Simulation summary

crystal  symmetry  system  theory  IP [eV]
BaNb2O6  C2221  (001) surface, ending in half a plane of O over O, from the bulk band edges  hybrid DFT (HSE06)  8.26
SrCu2S2(100) surface  Pnma  top layer a half-occupied layer of Sr, then S, from the bulk band edges  hybrid DFT (HSE06)  3.93
Li2La2Ti3O10(001) surface  I4/mmm  top layer a half-occupied layer of Li, then O, from the bulk band edges  hybrid DFT (HSE06)  6.47
Zn3P2S8(001) surface  P-4n2  top layer a half-occupied layer of Zn, then Zn and 2 S, from the bulk band edges  DFT (r2SCAN)  6.88
β-strontium carbodiimide(11-20) surface  R-3m  top layer SrCN2, then SrCN2, from the bulk band edges  hybrid DFT (HSE06)  4.93
Cs2Ni(NO3)4(010) surface  P-1  top layer a half-occupied layer of O, then a half-occupied layer of O, a half-occupied layer of O, N, a half-occupied layer of O and N, from the bulk band edges  r²SCAN+U  7.35
Gd4Hf3O12(1-20) surface  P-1  top layer O, then O, O and O, from the bulk band edges  DFT (r2SCAN)  6.33
Sr4RuO6(01-12) surface  R-3c  top layer O, then 2 Sr, from the bulk band edges  hybrid DFT (HSE06)  3.93
lutetium disilicate(011) surface  P21/c  top layer O, then Lu, O and O, from the bulk band edges  hybrid DFT (HSE06)  7.53
PbSnTe2  R-3m  (0001) surface, ending in half a plane of Pb over Te, from the bulk band edges  hybrid DFT (HSE06)  3.85
InAl3As4(110) surface  P-43m  top layer As, then 2 Al, from the bulk band edges  hybrid DFT (HSE06)  5.72
cuprous azide(110) surface  I41/amd  top layer N, then CuN, from the bulk band edges  hybrid DFT (HSE06)  5.35
La10S19(100) surface  P42/n  top layer S, then La2S2, from the bulk band edges  hybrid DFT (HSE06)  4.85
inverse trirutile Cr2WO6(001) surface  -  top layer CrO2, then WO2, from the bulk band edges  r²SCAN+U  4.63
Sc3MoO6(11-20) surface  R-3  top layer O, then 2 Sc, from the bulk band edges  r²SCAN+U  5.24
wurtzite beryllium monoxide(21-30) surface  -  top layer BeO, then BeO, from the bulk band edges  DFT (r2SCAN)  7.64